DFT results

Calculations on a surface Hf atom (bonded to 6 O, and to Cl of the adsorbate; 1.7 Å below the adsorbate-free surface's top heavy atom) beside the adsorbed product of the step O-H* + O-HfCl3* → (O)2HfCl2* + HCl (earlier: HfCl4 binds at O-H and loses Cl as HCl) on HfO2(-111) (monoclinic, hydroxylated, 2.3 terminal OH nm⁻² + 2.3 bridging OH nm⁻²) (coverage 0.76 per nm²) with PBEsol ΔSCF on r2SCAN+rVV10 geometries (remark: its lab check passed, but had no case like this; the product may have lower forms; less sure for a transition metal in a compound) yield a Hf 4f7/2 BE shift from the substrate signal of 0.32 eV.